Computed values

We ran r²SCAN on a (110)-oriented surface of Y2CuGa (P4/mmm, no. 123) (film thickness 9.7 Å) and found that its surface energy is 1.13 J m-2. When a (110)-oriented surface of Hf2Ti3CN4 (I4mm, no. 107) (film thickness 4.4 Å) is calculated with HSE06 (remark: doubtful: it includes the strain energy of another functional's geometry), the surface energy is 1.59 J m-2. We ran r2SCAN+rVV10 on a (110)-oriented surface of V2Al3 (P4132, no. 213) (film thickness 9.4 Å) and found that its surface energy is 2.23 J m-2. We ran r²SCAN on a (10-10)-oriented surface of Sc3RhAl3Si2 (P-62m, no. 189) (film thickness 5.7 Å) and found that its surface energy is 1.60 J m-2. When a (110)-oriented surface of strontium tungstate (SrWO4) (Cmc21, no. 36) (film thickness 7.5 Å) is calculated with BEEF-vdW (remark: doubtful: it includes the strain energy of another functional's geometry), the surface energy is 0.54 J m-2. When a (101)-oriented surface of Nb5Mn (P4/mmm, no. 123) (film thickness 9.1 Å) is calculated with MACE-MPA-0 (machine-learned potential), the surface energy is 2.31 J m-2. We ran r²SCAN on a (11-20)-oriented surface of ruthenium monoboride (RuB) (P-6m2, no. 187) (film thickness 5.7 Å) and found that its surface energy is 3.16 J m-2. When a (11-20)-oriented surface of AlB3N4 (R3m, no. 160) (film thickness 4.0 Å) is calculated with PET-MAD-S 1.6 (machine-learned potential), the surface energy is 1.91 J m-2. We ran r2SCAN+D3(BJ) on the (11-20) surface of Mo3Ru5 (P-6m2) (6.8 Å film) and found that its surface energy is 3.47 J m-2. When a (010)-oriented surface of PtPd2Cu (Cmcm, no. 63) (film thickness 7.7 Å) is calculated with HSE12s (remark: doubtful: it includes the strain energy of another functional's geometry), the surface energy is 1.48 J m-2. We ran PBEsol on a (010)-oriented surface of Ag5BiTe6 (C2/m, no. 12) (film thickness 6.2 Å) and found that its surface energy is 0.54 J m-2. We ran PBEsol on a (100)-oriented surface of LuCuAs2 (P4/nmm, no. 129) (film thickness 3.8 Å) and found that its surface energy is 1.17 J m-2. We ran r²SCAN on the (100) surface of Hf3NiGe2 (Pnma) (10.6 Å film) and found that its surface energy is 1.91 J m-2. When the (100) surface of ScInCrF6 (C2) (8.7 Å film) is calculated with PBEsol+U (remark: doubtful: it includes the strain energy of another functional's geometry), the surface energy is 0.47 J m-2. We ran PBEsol on a (001)-oriented surface of CaYAgS3 (P21/m, no. 11) (film thickness 8.8 Å) and found that its surface energy is 0.45 J m-2. When a (10-11)-oriented surface of TaZn3 (P63/mmc, no. 194) (film thickness 9.4 Å) is calculated with PET-MAD-S 1.6 (machine-learned potential), the surface energy is 2.16 J m-2. We ran HSE06 on a (010)-oriented surface of ordered Hf0.25Ti1.75N (Imm2, no. 44) (film thickness 6.9 Å) (remark: doubtful: it includes the strain energy of another functional's geometry) and found that its surface energy is 2.46 J m-2. When a (001)-oriented surface of Ca4IrPt (C2/c, no. 15) (film thickness 7.8 Å) is calculated with r²SCAN, the surface energy is 0.90 J m-2. When a (010)-oriented surface of Co3Cu4 (Imm2, no. 44) (film thickness 8.9 Å) is calculated with BLYP (remark: doubtful: it includes the strain energy of another functional's geometry), the surface energy is 1.58 J m-2. We ran HSE06 on the (100) surface of PdTe5 (P2/m) (15.3 Å film) (remark: doubtful: it includes the strain energy of another functional's geometry) and found that its surface energy is 0.27 J m-2. When a (010)-oriented surface of iridium monoboride (IrB) (Pnma, no. 62) (film thickness 5.7 Å) is calculated with PBEsol, the surface energy is 2.41 J m-2. We ran PET-OMat-S (machine-learned potential) on a (100)-oriented surface of LaZnNiGe2 (I-4m2, no. 119) (film thickness 6.2 Å) and found that its surface energy is 1.09 J m-2. We ran r²SCAN on a (110)-oriented surface of MoCo2Al (Fm-3m, no. 225) (film thickness 6.2 Å) and found that its surface energy is 2.66 J m-2. We ran r2SCAN+SOC on a (100)-oriented surface of ScHf2Si2 (P4/mbm, no. 127) (film thickness 10.5 Å) (remark: doubtful: it includes the strain energy of another functional's geometry) and found that its surface energy is 2.18 J m-2.